Calculated properties

When P63/mmc Sr(0001) on Fm-3m Cu(111) is calculated with r²SCAN+rVV10, the work of separation is 1.95 J/m², the minimum interfacial distance is 2.75 angstrom and the contact potential difference is -2.24 eV. When a film of TaN(112̄0) (P6̄m2) on tetragonal CuGaSe₂(103) is calculated with r²SCAN+rVV10 with HSE06 band edges (remark: this method failed a lab check: a barrier's change between two metals on one substrate), the electron barrier height is 0.922 eV and the hole barrier height is 0.442 eV. We ran r²SCAN+rVV10 with HSE06 band edges on a film of tetragonal Cr₅B₃(001) on sulvanite-type Cu₃VSe₄(100) (remark: this method failed a lab check: a barrier's change between two metals on one substrate) and found that its electron barrier height is 0.648 eV and its hole barrier height is 1.05 eV. When Re(0001) on Sc2O3(110) (bixbyite structure) is calculated with r²SCAN+rVV10 (remark: this method failed a lab check: a work of adhesion's change between two substrates), the work of separation is 1.53 J/m², the work of adhesion (lesser of the work of separation and twice the metal surface energy) is 1.53 J/m² and the Young's contact angle is 121 °. When orthorhombic LaAsTe(001) with a fcc Au(111) overlayer is calculated with r²SCAN+rVV10 (remark: this method failed a lab check: work of separation), the work of separation is 1.31 J/m². When a bilayer with PbFI on top of In2Se3-tet is calculated with r²SCAN+rVV10 with HSE06 band edges (remark: this method failed a lab check: barrier for holes), the valence band lineup (In₂Se₃-tet measured from PbFI) is 1.45 eV. We ran r2SCAN on orthorhombic Sc₄HfN₅ [Immm] and found that its negative of the reaction energy with solid Cu is 0.00 eV per Cu atom and its first-step copper uptake by weight of starting material is 0.0 %. When wurtzite-derived Zn₂PN₃(100) with an orthorhombic NbB(111) overlayer is calculated with r²SCAN+rVV10, the minimum interfacial distance is 1.56 angstrom and the interfacial dipole energy is 0.252 eV. We ran r²SCAN+rVV10 with HSE06 band edges on a trigonal CaZn₂As₂(0001)/rhombohedral Sb₂Te₃(0001) stack and found that its valence band lineup (CaZn₂As₂ measured from Sb₂Te₃) is 0.528 eV and its conduction band lineup (CaZn₂As₂ measured from Sb₂Te₃) is 1.53 eV. When a film of tetragonal MoSi₂(001) on monoclinic Ta₂O₅(110) is calculated with r²SCAN+rVV10 with HSE06 band edges (remark: this method failed a lab check: a barrier's change between two metals on one substrate), the electron barrier height is 1.11 eV and the hole barrier height is 3.58 eV. When a film of tetragonal FePt(001) on rhombohedral YOF(0001) is calculated with r²SCAN+rVV10 with HSE06 band edges (remark: this method failed a lab check: a barrier's change between two metals on one substrate), the electron barrier height is 2.49 eV and the hole barrier height is 4.17 eV. We ran r²SCAN+rVV10 on tetragonal SnO₂(100) with an orthorhombic SrSi₆N₈(100) overlayer and found that its work of separation is 3.71 J/m², its minimum interfacial distance is 1.63 angstrom and its interfacial dipole energy is -0.0873 eV. When orthorhombic GeF₂(101) with a bcc Ta(110) overlayer is calculated with r²SCAN+rVV10 (remark: this method failed a lab check: work of separation), the work of separation is 2.05 J/m². We ran r²SCAN+rVV10 with HSE06 band edges on a rhombohedral CuRhO₂(011̄2)/TiO₂(100) (P4₂/mnm) stack and found that its valence band lineup (CuRhO₂ measured from TiO₂) is 1.61 eV and its conduction band lineup (CuRhO₂ measured from TiO₂) is 0.528 eV. We ran r²SCAN+rVV10 on Pnma MoO3(100) on P-3m1 CaMg2N2(0001) and found that its work of separation is 0.926 J/m², its minimum interfacial distance is 2.07 angstrom and its interfacial dipole energy is 2.69 eV. When a rhombohedral LiRhO₂(101̄4)/monoclinic Ga₂O₃(100) stack, lattice match 2 is calculated with r²SCAN+rVV10 with HSE06 band edges, the valence band lineup (LiRhO₂ measured from Ga₂O₃) is 2.23 eV and the conduction band lineup (LiRhO₂ measured from Ga₂O₃) is 1.44 eV. We ran HSE06 + spin-orbit coupling on the Ge/GaAs heterojunction on a (110) MgS substrate and found that its valence band lineup (Ge measured from GaAs) is 0.583 eV, its theoretical bandgap of Ge is 0.713 eV and its theoretical bandgap of GaAs is 1.31 eV. In experiments on the interface of Ge with GaAs, the valence band offset is 0.56 eV (in size, (110) face). When Cu₃Au(111) on LiGaO₂(010) is calculated with r²SCAN+rVV10 with HSE06 band edges, the electron barrier height is 2.00 eV. When NaCaSi2 [Cmcm] is calculated with r2SCAN, the theoretical bandgap energy is 0.0 eV. When I4/mmm Sr4As2O(001) on R-3c Ga2O3(10-11) is calculated with r²SCAN+rVV10, the work of separation is 1.66 J/m², the minimum interfacial distance is 2.37 angstrom and the interfacial dipole energy is -1.67 eV. When R-3m KTbS2(10-14) on Pm-3m BaSnO3(100) is calculated with r²SCAN+rVV10 with HSE06 band edges (remark: 4f levels left out), the valence band lineup (KTbS₂ measured from BaSnO₃) is 1.92 eV and the conduction band lineup (KTbS₂ measured from BaSnO₃) is 2.47 eV. When Cd(0001) on PbWO₄(001) is calculated with r²SCAN+rVV10 with HSE06 band edges, the electron barrier height is 0.786 eV. We ran HSE06 + spin-orbit coupling on In0.0625Al0.375Ga0.5625As/AlAs on GaAs(001) and found that its conduction band lineup (AlAs measured from In₀.₀₆₂₅Al₀.₃₇₅Ga₀.₅₆₂₅As) is -0.169 eV, its valence band lineup (In₀.₀₆₂₅Al₀.₃₇₅Ga₀.₅₆₂₅As measured from AlAs) is 0.401 eV, its theoretical bandgap of In₀.₀₆₂₅Al₀.₃₇₅Ga₀.₅₆₂₅As is 1.74 eV and its theoretical bandgap of AlAs is 1.97 eV. We ran r²SCAN+rVV10 with HSE06 band edges on Cu(001) on ZrO2(101) (tetragonal zirconia structure) and found that its electron barrier height is 1.61 eV. Measurements on Cu on ZrO2 find a Schottky barrier for electrons of 3.25 eV (ALD film on (100) Si, internal photoemission). We ran r²SCAN+rVV10 on cubic GaSb(110) with an orthorhombic Ba₃P₄(110) overlayer, lattice match 2 and found that its work of separation is 0.675 J/m², its minimum interfacial distance is 2.35 angstrom and its interfacial dipole energy is -1.83 eV. We ran r²SCAN+rVV10 on trigonal SrMg₂N₂(0001) with a hexagonal TaB₂(0001) overlayer and found that its minimum interfacial distance is 2.41 angstrom and its interfacial dipole energy is 2.92 eV. We ran r²SCAN+rVV10 on fluorite CaF₂(111) with a L12 NbIr₃(100) overlayer, lattice match 3 and found that its minimum interfacial distance is 2.09 angstrom and its interfacial dipole energy is 1.70 eV. We ran r²SCAN+rVV10 on cubic Nb₃Pt(100) with an orthorhombic Co₂Si(100) overlayer and found that its work of separation is 5.37 J/m², its minimum interfacial distance is 2.33 angstrom and its contact potential difference is 0.195 eV. When fluorite CaF₂(110) with a monoclinic Sr₂B₂O₅(100) overlayer, lattice match 2 is calculated with r²SCAN+rVV10, the work of separation is 0.913 J/m², the minimum interfacial distance is 2.28 angstrom and the interfacial dipole energy is 0.290 eV. We ran r2SCAN on the a-ZrO₂/In₃Hf interface (remark: a learned potential made the glass; this method failed a lab check: effective work function on HfO₂) and found that its effective work function is 3.96 eV. We ran r²SCAN+rVV10 on Sr(001) on Ta₂C(011̄1) and found that its work of separation is 1.58 J/m², its work of adhesion (lesser of the work of separation and twice the metal surface energy) is 0.837 J/m², its Young's contact angle is 0 ° and its interfacial separation is 2.67 angstrom. When a cubic K₂O(111)/tetragonal AlGaAs₂(100) [zincblende (110)] stack is calculated with r²SCAN+rVV10 with HSE06 band edges, the valence band lineup (K₂O measured from AlGaAs₂) is 0.586 eV and the conduction band lineup (K₂O measured from AlGaAs₂) is 2.05 eV.